crystal & symmetry & system & theory & remark & specific surface energy [J/m^2] \\
\hline
Ag2CdSSe3Si & No. 8 & (010) slab, 4.1 Å thick & PBEsol & - & 0.36 \\
FeRuScZr & No. 216 & (110) slab, 6.7 Å thick & MACE-MPA-0 (machine-learned potential) & - & 1.76 \\
NiPd2 & No. 139 & (001) slab, 5.4 Å thick & r2SCAN & doubtful: it includes the strain energy of another functional's geometry & 1.58 \\
Ru2Si4Zr3 & No. 12 & (010) slab, 8.0 Å thick & PET-MAD-S 1.6 (machine-learned potential) & - & 2.23 \\
InPdPtY & No. 216 & (110) slab, 4.7 Å thick & TM & doubtful: it includes the strain energy of another functional's geometry & 1.26 \\
Ga4Ir5Nb & No. 123 & (110) slab, 8.3 Å thick & HSE06 & doubtful: it includes the strain energy of another functional's geometry & 2.08 \\
Mg3Y4Ru2 & P2/m & (110) surface, 13.6 Å film & PBEsol & - & 1.26 \\
WRu3 & I4/mmm & (100) surface, 5.7 Å film & PBEsol & - & 3.55 \\